Calculated properties

1. bare W(110), reaction Hf(NEtMe)4 → Hf(NEtMe)3* + NEtMe* (Hf(NEtMe)4 = tetrakis(ethylmethylamido)hafnium) at a full inhibitor layer of acetic acid (bound by AcOH → C2H3O2* + ½ H2; 7.4 per nm²), less one molecule per cell,, 1.48 nm² cell, gas at 10 Pa: transition-state theory on rev-vdW-DF2//r2SCAN+rVV10 (remark: not checked against measurements; from a constrained structure, not a true saddle; the inhibitors move aside, over an unknown barrier; with estimated vibrations) log10[k(250 °C)/s⁻¹] for the adsorbed precursor state reacting -40.1
2. Si(001)/SiO<sub>2</sub>/ZrO<sub>2</sub> stack, O atom (bonded to 1 Si at 1.57 Å and 1 Zr at 2.01 Å with an angle of 125°; 0.2 Å into the amorphous ZrO2 from the SiO2/ZrO2 interface nearest the channel's upper face) in a stack: HSE06 ΔSCF (remark: atoms' shifts narrowly missed their lab check; one small model of the interface; includes this model's interface dipole) shift in oxygen 1s binding energy from the average for atoms inside the amorphous SiO<sub>2</sub> layer atop the channel -1.65 eV
3. the aqueous cleavage of the Ga-O bond of Ga(OH)2(H2O)-OIn(OH)2(H2O) (a cluster model of an oxide of In, Ga, Zn or Sn, such as IGZO or ITO) by HF2⁻, 3 further explicit waters, etchant at 1 mol/L, a path on which the metal first binds the new group: B3LYP-D4/C-PCM (remark: this method missed its lab check; rough, as its top isn't a saddle; the metal has fewer neighbors than in many solids, so may react far more easily than its film; the metal may hold too few waters; ωB97M-V's barriers on metals are below measured ones; forms with a further bridge, which can be much lower, were left out) increase in Gibbs energy at 25 °C across the pair of points setting the barrier in ωB97M-V 15.5 kJ/mol
4. conversion of CH<sub>3</sub>C(O)OOH and SiF<sub>2</sub>(SiH<sub>3</sub>)<sub>2</sub> to CH<sub>3</sub>COOH and SiF<sub>2</sub>(SiH<sub>3</sub>)(OSiH<sub>3</sub>) in an aqueous medium, undissociated solutes at 1 mol L⁻¹ in pure water, no explicit solvent molecules: ωB97M-V/SMD//B3LYP-D4 (remark: checked against only a few measurements) change in Gibbs energy on reaction at 25 °C -553.1 kJ/mol, Δ<sub>r</sub>E (electronic) -560.1 kJ/mol
5. transition state of the gas-phase reaction CH3C(O)OH + SiCl(OSiH3)3 → HCl + Si(OSiH3)3(OC(O)(CH3)), singlet path; second reactant: a molecular model of a chloride; surface modeled: silica: ωB97X-D3(BJ) forming Si–O bond length 1.87 angstrom, Si–O Mayer bond order (forming bond) 0.65
6. OBO adsorbed on Ir(111): r2SCAN+rVV10//rev-vdW-DF2 (remark: the same calculation in rev-vdW-DF2 missed its lab check) formation energy (gas-phase references: H<sub>2</sub>O, BH<sub>3</sub>, H<sub>2</sub>) -2.38 eV
7. *Rh(CH<sub>2</sub>CHCH<sub>2</sub>)(CO)<sub>2</sub> + *O → *Rh(CH<sub>2</sub>CHCH)(CO)<sub>2</sub> + *OH on Rh(211): rev-vdW-DF2 (remark: this method missed its lab check) activation energy relative to the separately adsorbed reactants 1.49 eV
8. gaseous Zn(O2CH)2⁺, doublet, rearranged, cation of: bis(formato)zinc: ωB97X-D3(BJ) zero-point energy E<sub>ZP</sub> 1.247 eV
9. boron arsenide (space group F-43m), Te on As's site at the coherent twin boundary on (111), polar rotation twin boundary, defect charge +1, with respect to the same defect in the bulk on the lower-energy side: PBEsol on rescaled r2SCAN geometries (VASP) (remark: not checked against measurements; uncertain by about 0.005 eV from the potential step across the fault) segregation energy in a hexagonally stacked layer 1.1 Å from the fault centre towards the cation face -0.023 eV, relative defect energy ΔE at a cubic (k) site 1.7 Å from the fault mid-plane towards the anion-polar face -0.021 eV
10. MoSi2, step along [1-11] on the (110) surface, C11b structure, unreconstructed, one layer high, from the vicinal (2 1 -1) surface with terraces 5.9 Å wide, third lowest-energy edge termination in PBEsol at midway chemical potentials, whose least coordinated atom is Mo with 5 neighbours, with 1 fewer Si atom per period than the crystal and its terraces would have, for the Si atom with 7 neighbours within 3.13 Å: PBEsol displacement u<sub>⊥</sub> from the bulk lattice site (normal to the vicinal plane, positive outwards) -0.06 angstrom, average change from bulk in the lengths of bonds to neighboring atoms -0.8 %
11. amorphous 5:1:3 indium-gallium-zinc oxide, Ga atom (bonded to 4 O; 3.19 Å from the defect) at an O vacancy (charge +2; the missing O was bonded to 1 In, 1 Ga and 2 Zn; nearest metals Zn at 2.0 Å, Zn at 2.3 Å, In at 2.6 Å, Ga at 2.9 Å and Ga at 3.2 Å): HSE06 on r2SCAN geometries (remark: such values missed their lab check; a learned potential made the glass; includes a lasting rearrangement of the glass) ⁷¹Ga quadrupolar coupling constant C_Q 10.3 MHz
12. Sc-doped m-HfO<sub>2</sub> (space group P21/c), 6.25 cat.% Sc, with 1.56% compensating and 1.56% uncompensated vacancies on the O sites, zero stress, one Hf<sub>30</sub>Sc<sub>2</sub>O<sub>62</sub> special quasirandom structure (SQS): LDA (remark: not checked against measurements) pseudocubic lattice parameter, shortest axis 5.051 angstrom, intermediate-length cell edge in the pseudocubic setting 5.130 angstrom, longest pseudocubic lattice constant 5.209 angstrom
13. solid Al2(NEt2)2(tBu)2H2, molecular crystal, space group P21/c, Z = 2 in the primitive cell, hypothetical structure based on the Ga analogue: rev-vdW-DF2 average Al–C bond length 2.003 angstrom, average Al–N bond length 1.980 angstrom, nearest H–H distance between neighbouring molecules 2.25 angstrom, smallest intermolecular C–H separation 3.00 angstrom, nearest C–C distance between neighbouring molecules 3.61 angstrom, smallest intermolecular Al–C separation 4.39 angstrom
14. the reaction Ni(iPr-amd)2(g) + SiH3N(CH3)2(g) → NiSi(s) + 2 CH3CH(CH3)NCHCH3(g) + 2/3 CH2CCH2(g) + CH3NCH2(g) + 2 CH3CN(g) + 11/3 H2(g), iPr-amd: N,N'-diisopropylacetamidinate: ωB97M-V with measured sublimation enthalpies and rev-vdW-DF2's formation energy of the solid (remark: this method missed its lab check) 298 K reaction enthalpy 3.47 eV
15. acetic acid adsorbed on bare monoclinic HfO2(001), not dissociated, surface concentration 0.95E14 cm-2: r2SCAN+rVV10 (remark: the surface is metastable, as it has a lower form; at best metastable, as a reacted form is lower in r2SCAN+rVV10; a bond of the surface opens) surface deformation energy 1.49 eV, adsorbate deformation energy 2.65 eV, interaction energy between the distorted adsorbate and distorted surface -7.06 eV, nonlocal dispersion component of E<sub>ads</sub> -0.38 eV
16. amorphous Al2O3 on β-Ga2O3(-201), O atom (bonded to 3 Al at 1.74 to 1.90 Å; 2.6 Å from the defect's centre; 4.7 Å into the amorphous Al2O3 from the interface) at an O vacancy (charge +2; 5.4 Å into the amorphous Al2O3 from the interface) in a stack: PBEsol ΔSCF on HSE06 geometries (remark: atoms' shifts narrowly missed their lab check; one small model of the interface; the glass has partly ordered; includes a wider rearrangement of the stack; atoms move off their sites; includes this model's interface dipole) core-level O 1s binding-energy shift (relative to the mean line inside the β-Ga2O3 without the defect) 0.63 eV, initial-state part of the O 1s shift (relative to the mean line inside the β-Ga2O3 without the defect) -0.50 eV, final-state (screening) part of the O 1s shift (relative to the mean line inside the β-Ga2O3 without the defect) 1.13 eV